rhombohedral GeTe, Nb_{Ge}
functional: DD-RSH-CAM
distance between Nb and its nearest neighbor Te in the +1 charge state: 2.86 angstrom
displacement of Nb from the lattice site in charge state +1: 0.29 angstrom
distance between Nb and its nearest neighbor Te in the 0 charge state: 2.86 angstrom
displacement of Nb from the lattice site in charge state 0: 0.20 angstrom